Calculated properties

* gaseous IrCp(CO)(N2), name: carbonyl(cyclopentadienyl)(dinitrogen)iridium: G0W0@ωB97X-D3(BJ)//ωB97X-D3(BJ) (remark: not checked against measurements) binding energy of the occupied level numbered 19 from the HOMO, degenerate sets counted once 23.1 eV, binding energy of the occupied level numbered 20 from the HOMO, degenerate sets counted once 27.6 eV, binding energy of the occupied level numbered 21 from the HOMO, degenerate sets counted once 33.6 eV, binding energy of the occupied level numbered 22 from the HOMO, degenerate sets counted once 34.2 eV
* gaseous PtMe(cod), name: (1,5-cyclooctadiene)(methyl)platinum: G0W0@ωB97X-D3(BJ)//ωB97X-D3(BJ) (remark: not checked against measurements) binding energy of the occupied level numbered 19 from the HOMO, degenerate sets counted once 15.8 eV, binding energy of the occupied level numbered 20 from the HOMO, degenerate sets counted once 16.8 eV, binding energy of the occupied level numbered 21 from the HOMO, degenerate sets counted once 17.6 eV, binding energy of the occupied level numbered 22 from the HOMO, degenerate sets counted once 18.4 eV, binding energy of the occupied level numbered 23 from the HOMO, degenerate sets counted once 19.9 eV, binding energy of the occupied level numbered 24 from the HOMO, degenerate sets counted once 20.5 eV
* gaseous Co(CO)2(NO)(PMe3), name: dicarbonyl(nitrosyl)(trimethylphosphine)cobalt: G0W0@ωB97X-D3(BJ)//ωB97X-D3(BJ) (remark: not checked against measurements; spin-contaminated) binding energy of the occupied level numbered 19 from the HOMO, degenerate sets counted once 15.3 eV, binding energy of the occupied level numbered 20 from the HOMO, degenerate sets counted once 15.5 eV, binding energy of the occupied level numbered 21 from the HOMO, degenerate sets counted once 15.6 eV, binding energy of the occupied level numbered 22 from the HOMO, degenerate sets counted once 15.7 eV, binding energy of the occupied level numbered 23 from the HOMO, degenerate sets counted once 15.7 eV, binding energy of the occupied level numbered 24 from the HOMO, degenerate sets counted once 15.7 eV
* gaseous LaCl2(NEt2), name: dichloro(diethylamido)lanthanum: G0W0@ωB97X-D3(BJ)//ωB97X-D3(BJ) (remark: not checked against measurements) binding energy of the occupied level numbered 19 from the HOMO, degenerate sets counted once 23.1 eV, binding energy of the occupied level numbered 20 from the HOMO, degenerate sets counted once 24.7 eV, binding energy of the occupied level numbered 21 from the HOMO, degenerate sets counted once 25.8 eV, binding energy of the occupied level numbered 22 from the HOMO, degenerate sets counted once 26.3 eV, binding energy of the occupied level numbered 23 from the HOMO, degenerate sets counted once 26.6 eV, binding energy of the occupied level numbered 24 from the HOMO, degenerate sets counted once 27.9 eV
* gaseous RhOI2, name: diiodooxorhodium: G0W0@ωB97X-D3(BJ)//ωB97X-D3(BJ) (remark: not checked against measurements) binding energy of the occupied level numbered 19 from the HOMO, degenerate sets counted once 21.4 eV, binding energy of the occupied level numbered 20 from the HOMO, degenerate sets counted once 29.2 eV, binding energy of the occupied level numbered 21 from the HOMO, degenerate sets counted once 30.3 eV
* gaseous Cu(NMe2)2, name: bis(dimethylamido)copper: G0W0@ωB97X-D3(BJ)//ωB97X-D3(BJ) (remark: not checked against measurements) binding energy of the occupied level numbered 19 from the HOMO, degenerate sets counted once 15.1 eV, binding energy of the occupied level numbered 20 from the HOMO, degenerate sets counted once 15.2 eV, binding energy of the occupied level numbered 21 from the HOMO, degenerate sets counted once 15.5 eV, binding energy of the occupied level numbered 22 from the HOMO, degenerate sets counted once 15.8 eV, binding energy of the occupied level numbered 23 from the HOMO, degenerate sets counted once 19.7 eV, binding energy of the occupied level numbered 24 from the HOMO, degenerate sets counted once 22.6 eV
* gaseous Si(iPr)Cl2, name: dichloro(isopropyl)silicon: G0W0@ωB97X-D3(BJ)//ωB97X-D3(BJ) (remark: not checked against measurements) binding energy of the occupied level numbered 19 from the HOMO, degenerate sets counted once 22.7 eV, binding energy of the occupied level numbered 20 from the HOMO, degenerate sets counted once 25.0 eV, binding energy of the occupied level numbered 21 from the HOMO, degenerate sets counted once 25.1 eV, binding energy of the occupied level numbered 22 from the HOMO, degenerate sets counted once 25.8 eV